DFT results

Formula, Space group, Theory, Result
SnY2CaO6, "R-3, #148", r²SCAN, oxygen 2p occupation number per atom 5.1; normalized first moment of the occupied O 2p projected density of states about the VBM -1.39 eV
UCe3Tl3S8, "R-3m, #166", r2SCAN+rVV10, thallium 6s occupation number per atom 1.9; normalized first moment of the occupied Tl 6s projected density of states about the VBM -5.17 eV; thallium 6p occupation number per atom 0.9; cerium 5d occupation number per atom 1.7; cerium 4f occupation number per atom 1.2; normalized first moment of the occupied Ce 4f projected density of states about the VBM -0.31 eV
Co2TmB2C, "I4/mmm, #139", r²SCAN, thulium 5d occupation number per atom 1.9; mean energy of the filled thulium 5d states measured from the Fermi level -3.99 eV; cobalt 3d occupation number per atom 7.8; mean energy of the filled cobalt 3d states measured from the Fermi level -2.14 eV; boron 2p occupation number per atom 2.6; mean energy of the filled boron 2p states measured from the Fermi level -4.49 eV
Hf2AgTeO8, "Cmmm, #65", r²SCAN, tellurium 5p occupation number per atom 1.2; normalized first moment of the occupied Te 5p projected density of states about the VBM -6.59 eV; oxygen 2p occupation number per atom 5.0; normalized first moment of the occupied O 2p projected density of states about the VBM -3.39 eV